HSE06 gives Sr₆ZrO₈ (Fm3̄m) a calculated smallest valence-to-conduction band gap at the same k-point of 5.291 eV.

revTPSS gives HfTiSnO₆ (P312) an E_form of -2.66 eV/atom.

LAK gives BaPbNb₂N₂O₄ (I4mm) (remark: doubtful: it includes the strain energy of another functional's geometry) an E_form of -2.21 eV/atom.

HSE06 gives NaSbTe₂ (R3m) a cell volume per atom of 32.0 Å³ per atom.

r2SCAN predicts that Sc₄P₃Se (I4/mmm) has an intrinsic resistivity at 300 K of 15.0 uOhm cm.

LDA gives TiAuAl (F4̄3m) a lowest zone-centre optic mode frequency (negative when imaginary) of 237.3 cm⁻¹.

PET-MAD-S 1.6+D3(BJ) (machine-learned potential) predicts that SrMg₂P₂ (P3̄m1) (+1.6% [0001] uniaxial strain) has a lattice thermal conductivity at 300 K, averaged over x, y and z of 7.119 W m-1 K-1, a lattice thermal conductivity κ⊥ (normal to c) at 300 K of 7.651 W m-1 K-1, a c-axis κ_lat at 300 K of 6.056 W m-1 K-1 and an average lattice thermal conductivity of the isotopically pure crystal at 300 K of 7.224 W m-1 K-1.

optPBE-vdW predicts that ScAgAl (Amm2) has a cell volume per atom of 19.2 Å³ per atom.

HSE06 gives Be₄SeO₇ (F4̄3m) a calculated energy gap of 1.99 eV.

r2SCAN gives HfCuNiAl (P6₃mc) an intrinsic resistivity at 300 K of 35.4 uOhm cm.

r2SCAN predicts that CdZn₂Se₃ (Imm2) (at a pressure of 1 GPa) has a first-shell Se bond distance (max.) of 2.637 Å and a volumetric change of -1.584 %.

PBEsol predicts that PtCdAgZn (P4mm) has a K0 of 114 GPa.

MACE-MPA-0 (machine-learned potential) predicts that SrLaIr4Ge4 (Cmmm) has an E_form of -0.71 eV/atom.

LDA (VWN) gives MgAg6Al (P-6m2) a DOS near EF (about ±0.2 eV) of 0.333 states/eV per atom.

PET-OMat-S (machine-learned potential) gives Ir₄P₄TeS₃ (R3) an E_form of -0.62 eV/atom.

PBEsol predicts that NaAgHgGeSSe₃ (P1) has a cell volume per atom of 25.8 Å³ per atom.

PBEsol gives Sr₃Al₂As₃P (C2) (+1.2% [100] uniaxial strain) a cell volume per atom of 25.9 Å³ per atom.

PBEsol predicts that Ti₂PdAg (P4/mmm) has a K0 of 148 GPa.

SevenNet-0 (machine-learned potential) gives Mo₅CuAl₂ (P4̄m2) a cell volume per atom of 15.1 Å³ per atom.

PBEsol predicts that Ti₃Zn₂In (P4/mmm) has an E_form of -0.21 eV/atom.

r2SCAN gives Y₃Co₂Ga (P4/mmm) (remark: doubtful) a spin polarization P close to the Fermi level of -4.88 %.

evGW0@r²SCAN gives ordered Mg₀.₆Zn₀.₄O (I4/mmm) (at a pressure of 6 GPa) a calculated smallest valence-to-conduction band gap at the same k-point of 6.062 eV.

PET-OMAD-S (machine-learned potential) predicts that Ta4ZrNbW2Co4 (Amm2) (+1.5% biaxial strain in the (001) plane) (remark: without LO-TO splitting) has a maximum zone-center phonon frequency (no LO-TO splitting) of 288 cm⁻¹.

r2SCAN gives K₃TaSeTe₃ (R3m) an average electron effective mass of 1.00 m0.

HSE06 predicts that CdBe3S2Te2 (Pm) has a calculated smallest valence-to-conduction band gap at the same k-point of 2.275 eV.

r2SCAN gives Y₂MoNbSi₂ (P4̄m2) (remark: doubtful: the cells may be in different spin or electronic states, so their differences needn't come from the stated change) a free-carrier plasma energy averaged over all directions of 3.619 eV, a basal-plane Drude plasma energy ħω_p of 4.057 eV, a Drude plasma energy ħω_p along the c axis of 2.525 eV, a direction-averaged ρλ of 20.06 10⁻¹⁶ Ω m², a ρ0λ within the basal plane of 16.52 10⁻¹⁶ Ω m² and a product of resistivity and electron mean free path along the c direction of 35.10 10⁻¹⁶ Ω m².

OFR2 gives Ag2Cu (P4/nmm) a cell volume per atom of 15.0 Å³ per atom.

PBEsol on HSE06 bands + spin-orbit coupling gives Ca₂CdO₃ (P3̄m1) an isotropically averaged electron mobility μe at 300 K of 131.1 cm2/V·s, an electron mobility (⊥ c, 300 K) of 131.6 cm2/V·s and a mobility of electrons parallel to the c axis at T = 300 K of 130.1 cm2/V·s.

HSE06+D3(BJ) predicts that La₂O₂BrI (P4mm) has a calculated energy gap of 4.75 eV.

rVV10 predicts that HfZr₃SSe₇ (P3m1) has a C33 of 43.75 GPa, a C44 of 11.00 GPa and a polycrystalline Poisson's ratio ν (Hill average) of 0.239.

PET-OMat-S+D3(BJ) (machine-learned potential) predicts that HP1-silicon disulfide (P2₁/c) (+1.6% [010] uniaxial strain) has a lowest zone-centre optic mode frequency (negative when imaginary) of 83.68 cm⁻¹.

r2SCAN predicts that post-perovskite magnesium metagermanate ((100) in-plane biaxial strain of +1%) has a lowest zone-centre optic mode frequency (negative when imaginary) of 107.2 cm⁻¹, an average ε∞ of 3.664 and a zero-frequency electronic refractive index (directional average) of 1.914. In the lab, unstrained MgGeO3 (phase not stated) shows a refractive index of 1.759 (at 589 nm, greatest principal value).